DFT results

F₄PdSr [I4/mcm]; r2SCAN; volume 15.1 Å3/atom
URu2Si2 [I4/mmm]; PBE; formation energy -0.67 eV atom⁻¹
Rb₄CrO(CO₃)₂(HCO₃) [Pm]; r2SCAN+U; mass per unit volume 3.47 g/cm³
EuO₃V [Pm-3m]; PBE; largest atomic magnetic moment 6.57 μB; magnetization 1.35 T; magnitude of the spin polarisation P at the Fermi energy 61 %; energy of the lowest non-ferromagnetic order relative to the ferromagnetic state -3 meV per magnetic atom
SiTcZr [P-62m]; r2SCAN; formation energy -0.95 eV atom⁻¹
Fe7O10 [Cm]; r2SCAN+U; net magnetic moment μ 0.00 μB per atom
B₂Ir₂Y [Fddd], no spin; r2SCAN; G-modulus 53 GPa; elastic modulus (E) 146 GPa
Na₂PtTe₂ [Cmc2₁]; r2SCAN; mass per unit volume 6.00 g/cm³; energy relative to competing phases 10 meV atom⁻¹; cohesive energy E_c 3.30 eV atom⁻¹